1. Co4As4Te3Se in R3: MACE-MPA-0 (machine-learned potential) E<sub>form</sub> -0.2 eV/atom
2. Ti<sub>3</sub>NbN in #221: revTPSS E<sub>form</sub> -0.8 eV/atom
3. Ti<sub>12</sub>Cu<sub>3</sub>Ni in #139: MACE-MPA-0 (machine-learned potential) E<sub>form</sub> -0.1 eV/atom
4. HfRh in #123: DFT-PBEsol E<sub>form</sub> -0.8 eV/atom; vs lab value: HfRh (phase not stated): formation enthalpy = -191.6 kJ/mol (calorimeter at 1400 K, high-temperature mixing calorimetry)
5. HfTiW<sub>2</sub>Si<sub>4</sub> in #47: DFT (r2SCAN) E<sub>form</sub> -0.1 eV/atom
6. Cs<sub>3</sub>TaSe<sub>3</sub>Te in #36: DFT-PBEsol E<sub>form</sub> -1.0 eV/atom
7. In<sub>3</sub>Al<sub>2</sub>P<sub>3</sub>As<sub>2</sub> in #8: rSCAN (remark: doubtful: it includes the strain energy of another functional's geometry) E<sub>form</sub> -0.5 eV/atom
8. AlGaN2 in P21/m: MACE-MPA-0 (machine-learned potential) (remark: doubtful: it includes the strain energy of another functional's geometry) E<sub>form</sub> 0.0 eV/atom
9. PtTa2S4Se2 in C2/m: r²SCAN+D3(BJ) E<sub>form</sub> -1.0 eV/atom
10. TiCu<sub>2</sub>Al<sub>4</sub> in #166: TM (remark: doubtful: it includes the strain energy of another functional's geometry) E<sub>form</sub> -0.2 eV/atom
11. YGe in #194, started as wurtzite: optB88-vdW E<sub>form</sub> -0.4 eV/atom
12. Ti<sub>2</sub>Ni<sub>2</sub>Zn<sub>3</sub> in #12: vdW-DF-cx (remark: doubtful: it includes the strain energy of another functional's geometry) E<sub>form</sub> -0.3 eV/atom
13. ScRhCoSi2 in F222: BEEF-vdW (remark: doubtful: it includes the strain energy of another functional's geometry) E<sub>form</sub> -0.8 eV/atom
14. PbSnTe<sub>2</sub> in #47: DFT-PBEsol E<sub>form</sub> -0.3 eV/atom
15. Al<sub>4</sub>N<sub>2</sub>PAs in #8: DFT-PBEsol E<sub>form</sub> -0.6 eV/atom
16. Ga3AlBP5 in R3m: BLYP (remark: doubtful: it includes the strain energy of another functional's geometry) E<sub>form</sub> -0.3 eV/atom
17. PbZn<sub>2</sub>Se<sub>2</sub>Te in #156: hybrid DFT (HSE06) E<sub>form</sub> -0.6 eV/atom
18. AuCd<sub>2</sub>AlTe<sub>4</sub> in #121: AM05 E<sub>form</sub> -0.2 eV/atom
19. Zr2TiSnS8 in P-3m1: PET-OMat-S (machine-learned potential) (remark: doubtful: it includes the strain energy of another functional's geometry) E<sub>form</sub> -1.2 eV/atom
20. BaSr<sub>2</sub>MgTe<sub>4</sub> in #10: optB88-vdW (remark: doubtful: it includes the strain energy of another functional's geometry) E<sub>form</sub> -1.5 eV/atom
21. HfAgSi<sub>2</sub> in #129: DFT (LDA) (remark: doubtful: it includes the strain energy of another functional's geometry) E<sub>form</sub> -0.4 eV/atom
22. GeC in #160: PET-OMAD-S (machine-learned potential) E<sub>form</sub> 0.4 eV/atom
23. Sc<sub>3</sub>In<sub>2</sub>Ga<sub>2</sub>N<sub>7</sub> in #160: DFT-PBEsol E<sub>form</sub> -0.9 eV/atom
24. LaScAg<sub>2</sub>Cd<sub>2</sub>Sb<sub>4</sub> in #156: hybrid DFT (HSE06) E<sub>form</sub> -0.5 eV/atom